Simulation summary

## Cr3LiO8 (Pnnm, orthorhombic), uniaxial [001] strain of +1%
PET-OMat-S (machine-learned potential) results
remark: not the ground state
E(ε) − E(0): 0.556 meV per atom
uniaxial stress (tension positive): 1.435 GPa

## C (Fd-3m), +4.5% uniaxial strain along [001], other dimensions held
non-SCC DFTB (tight binding) results
E(ε) − E(0): 37.86 meV per atom
uniaxial stress (tension positive): 46.14 GPa

## FeSi-type ruthenium monosilicide, (001) plane strained biaxially by -0.75%
GGA-PBEsol results
E(ε) − E(0): 1.524 meV per atom
direction-averaged in-plane stress σ_ip (positive for tension): -2.386 GPa

## VMoGe4 (P21/m), -1% uniaxial strain along [100]
SevenNet-0 (machine-learned potential) results
E(ε) − E(0): 0.377 meV per atom
uniaxial stress (tension positive): -0.776 GPa

## monoclinic sodium hydroxide, (001) plane strained biaxially by +2%
GGA-PBEsol results
E(ε) − E(0): 2.162 meV per atom
direction-averaged in-plane stress σ_ip (positive for tension): 1.898 GPa

## zinc-blende copper(I) chloride, (110) plane strained biaxially by +1.5%
GGA-PBEsol results
E(ε) − E(0): 1.156 meV per atom
direction-averaged in-plane stress σ_ip (positive for tension): 0.624 GPa

## AgAlTe2 (I-42d), +1.6% biaxial strain in the (001) plane
PET-OMat-S (machine-learned potential) results
E(ε) − E(0): 2.035 meV per atom
direction-averaged in-plane stress σ_ip (positive for tension): 0.597 GPa

## H2CdO2 (P-3m1, trigonal), (0001) plane strained biaxially by -1.6%
PBE+D3(BJ) results
E(ε) − E(0): 2.615 meV per atom
direction-averaged in-plane stress σ_ip (positive for tension): -2.351 GPa

## Sn3Ge3N8 (Pm, monoclinic), (001) plane strained biaxially by -3%
PET-OMat-S+D3(BJ) (machine-learned potential) results
E(ε) − E(0): 17.09 meV per atom
direction-averaged in-plane stress σ_ip (positive for tension): -6.743 GPa

## HfSn2GeSi2N8 (Pm, monoclinic), (001) in-plane biaxial strain of +1.6%, no out-of-plane cell relaxation
PET-OMAD-S (machine-learned potential) results
E(ε) − E(0): 6.597 meV per atom
direction-averaged in-plane stress σ_ip (positive for tension): 4.689 GPa

## high-temperature clinoenstatite (magnesium metasilicate), (010) in-plane biaxial strain of +1%, no out-of-plane cell relaxation
GGA-PBE results
E(ε) − E(0): 1.561 meV per atom
direction-averaged in-plane stress σ_ip (positive for tension): 2.686 GPa

## β-bismuth monoiodide, (100) in-plane biaxial strain of +3.6%, no out-of-plane cell relaxation
PET-MAD-S 1.6+D3(BJ) (machine-learned potential) results
E(ε) − E(0): 10.20 meV per atom
direction-averaged in-plane stress σ_ip (positive for tension): 1.024 GPa